Formula  Symmetry  Theory  Shear modulus [GPa]  Young's modulus of elasticity [GPa]
LaSb3Te6  P2_1/m, #11  r²SCAN+rVV10  13  34
GeAs2Te4  R-3m, #166  r²SCAN  17.9  43.9